compound  space group  method  ΔE_mix vs. P4̄3m AlGa₃P₄ and P4̄3m AlGa₃As₄ [meV per atom]
ordered Al₀.₂₅Ga₀.₇₅As₀.₂₅P₀.₇₅  No. 160  r²SCAN+D3(BJ)  5.264